Computed values

| Crystal | Space group | System | Theory | Remark | Surface energy per unit area [J m⁻²] |
|---|---|---|---|---|---|
| tetragonal Ti2Mo2Ru(118) | I4/mmm | - | r²SCAN | - | 2.97 |
| RuPtAs | Fm-3m | (211) surface | r2SCAN+rVV10 | - | 1.90 |
| monoclinic Na3AlO3(110) | C2/m | - | r²SCAN | - | 0.74 |
| hexagonal YAl4N5(11-21) | P63mc | - | r²SCAN | may be polar | 1.67 |
| PtTe | P63/mmc | (10-10) surface | r²SCAN | - | 0.41 |
| monoclinic Ti6Al2Ge4C3(001) | C2/c | - | r²SCAN | - | 1.48 |
| trigonal KSc2AsS2(01-13) | P-3m1 | - | r2SCAN+rVV10 | - | 0.67 |
| monoclinic WAl3(001) | C2/m | - | r²SCAN | - | 1.28 |
| Mg2RhGa | P63/mmc | (0001) surface | r2SCAN+rVV10 | - | 0.98 |
| monoclinic cupric metaphosphate(100) | C2/c | - | r2SCAN+U+rVV10 | - | 0.23 |
| monoclinic Ti2TaO2N(20-1) | C2/m | - | r²SCAN | - | 1.59 |
| BaSiO3 | Pnma | (011) surface | r²SCAN | may be polar | 1.47 |
| orthorhombic Zr6CuAu2(001) | Fmmm | - | GGA-PBEsol | - | 1.69 |
| orthorhombic K4AgBiSe(101) | Imma | - | r2SCAN+rVV10 | - | 0.37 |
| chalcopyrite LiInTe2 | I-42d | (100) surface | r2SCAN+rVV10 | perhaps lowered by a distortion | 0.52 |
| RbBa2AgHg2Se2S2F2 | C2/m | (001) surface | r²SCAN | - | 0.31 |
| tetragonal Ca4P2O(001) | I-42d | - | r2SCAN+rVV10 | - | 0.88 |
| tetragonal KCu4Se3(103) | P4/mmm | - | r²SCAN | perhaps lowered by a distortion | 0.26 |
| orthorhombic TiCr2B4(112) | Immm | - | r²SCAN | - | 2.76 |
| orthorhombic MgB2C2(100) | Pbcn | - | GGA-PBEsol | may be polar | 1.58 |
| rhombohedral LuSc2WRu4(01-15) | R-3m | - | r²SCAN | - | 2.35 |
| vanadium aluminium carbide MAX phase(10-11) | P63/mmc | - | r²SCAN | - | 2.53 |
| orthorhombic LaZr2N4(110) | Pnma | - | r²SCAN | - | 0.71 |
| cubic Ag3TaTe4(100) | P-43m | - | r2SCAN+rVV10 | - | 0.40 |